DFT results

Compound  Symmetry  Case  Method  Remark  Result
InAl2GaP3Sb  Pm  -  PET-OMat-S (machine-learned potential)  -  mean atomic volume 24.4 Å3/atom
Cd₄HgZnTe₆  #156  +1% uniaxial strain along [0001]  HSE06  -  theoretical band gap 1.03 eV
RhCu₅  #155  -  HSE06  -  formation energy per atom 0.02 eV per atom
CrFe2Co  I-4m2  -  MACE-MPA-0 (machine-learned potential)  -  isotropic shear modulus μ (Hill approximation) 64.91 GPa; E_Hill 167.9 GPa; elastic constant C11 167.4 GPa; elastic constant C12 140.1 GPa; elastic constant C13 105.7 GPa; elastic constant C33 181.2 GPa
Sr₆SSe₃Te₂  #12  -  PBEsol  doubtful  effective mass of electrons 0.36 m_e
ZrGeO₄  #125  +2% biaxial strain in the (001) plane  HSE06  doubtful  reciprocal of the direction-averaged inverse hole effective mass 1.020 m_e
AgTmS₂  #166  -  r²SCAN  -  mean atomic volume 20.9 Å3/atom
La₅Cd₂Sn  #140  -3.6% biaxial strain in the (001) plane  HSE06  -  theoretical band gap 0.00 eV
MgCdZnSe₃  #186  -  HSE12  -  theoretical band gap 2.43 eV
CrB-type VB  -  -  r²SCAN  -  electronic DOS in a window of about ±0.2 eV centered on the Fermi energy 0.286 states/eV per atom; ⟨vF⟩ 4.194 10⁵ m/s
famatinite-type Cu₃AsSe₄  -  -  MACE-MPA-0 (machine-learned potential)  -  mean atomic volume 22.2 Å3/atom
InAl₂As₃  #44  -1% uniaxial strain along [001]  PBEsol  -  maximum first-shell As–neighbour separation r_max 2.634 Å; average transverse strain 0.346 %
HoNiBi  #216  -  PBEsol+SOC  -  electronic DOS in a window of about ±0.2 eV centered on the Fermi energy 1.316 states/eV per atom; largest atomic spin magnetic moment 3.522 Bohr magnetons; maximum absolute local orbital moment 3.796 Bohr magnetons
Mg₂P₂O₇  #14  -  MS1  -  reciprocal of the direction-averaged inverse hole effective mass 3.124 m_e
CrOCl  -  2D slab  HSE06  -  electron affinity χ 4.26 eV
La4Ag3Au  P4/mmm  -  MACE-MPA-0 (machine-learned potential)  -  mean atomic volume 27.9 Å3/atom